First-principles data

With DFT (r2SCAN), we obtain for the (100) face of platinum nickel silicide PtNiSi2 [#31] (3.5 Å slab) (remark: doubtful: it includes the strain energy of another functional's geometry) a surface energy of 1.66 J/m^2.
Calculations on the (010) face of palladium nickel germanide PdNiGe2 [#31] (5.6 Å slab) with DFT-PBEsol yield a surface energy of 1.58 J/m^2.
Calculations on the (100) face of TiGeSi [#43] (6.1 Å slab) with DFT-PBEsol yield a surface energy of 2.08 J/m^2.
With DFT-PBEsol, we obtain for the (010) face of molybdenum phosphide MoP2 [#36] (16.7 Å slab) a surface energy of 1.57 J/m^2.
Calculations on the (101) surface of Ni2TlS2 [I4/mmm] (7.1 Å film) with DFT-PBEsol yield a surface energy of 0.50 J/m^2.
Calculations on the (100) face of cadmium zinc telluride Cd2ZnTe3 [#119] (4.5 Å slab) with revPBE+D3(BJ) (remark: doubtful: it includes the strain energy of another functional's geometry) yield a surface energy of 0.46 J/m^2.
With DFT-PBE, we obtain for the (001) surface of LiAlO2 [P41212] (9.4 Å film) a surface energy of 1.54 J/m^2.
Calculations on the (110) face of Mg2SSe [#123] (10.6 Å slab) with DFT (LDA) (remark: doubtful: it includes the strain energy of another functional's geometry) yield a surface energy of 0.55 J/m^2.